formula, symmetry, experiment, theory, result
monoclinic CuBe2P2N5, C2, -, DFT (r2SCAN), mass density 4.16 g cm⁻³; energy above the lowest-energy combination of other phases 139 meV/atom; E_coh 4.95 eV atom⁻¹
orthorhombic BaTe2O7, Cmcm, -, DFT (r2SCAN), mass density 6.26 g cm⁻³; energy above the lowest-energy combination of other phases 14 meV/atom; E_coh 4.19 eV atom⁻¹
RbCuCoF6, P1, -, r2SCAN+U, mass density 3.99 g cm⁻³; energy above the lowest-energy combination of other phases 4 meV/atom
monoclinic ordered Cd0.5Zn0.5SnSb2, Pc, -, r2SCAN+rVV10, mass density 5.72 g cm⁻³; energy above the lowest-energy combination of other phases 7 meV/atom; E_coh 2.70 eV atom⁻¹; DOS(EF) 0.00 per eV per atom
monoclinic manganese(III) orthophosphate, C2/c, "MnPO4 (purpurite, Pnma): density = 3.4 g/cm³", r2SCAN+U, mass density 3.76 g cm⁻³; energy above the lowest-energy combination of other phases -35 meV/atom
monoclinic CuTe2Cl, P21/c, -, optB86b-vdW, mass density 5.43 g cm⁻³; energy above the lowest-energy combination of other phases -25 meV/atom
monoclinic Fe2VO5, C2/c, -, r2SCAN+U, mass density 4.10 g cm⁻³; energy above the lowest-energy combination of other phases 50 meV/atom
monoclinic YBiCo2Se5, P21/m, -, r2SCAN+rVV10, mass density 6.19 g cm⁻³; energy above the lowest-energy combination of other phases 58 meV/atom; E_coh 4.18 eV atom⁻¹